Computed values

With rev-vdW-DF2, we obtain for CH2CC* + O* -> CHCC* + OH* on Ru (10-15) (remark: not checked against measurements) a reaction energy (each species adsorbed separately) of 0.56 eV.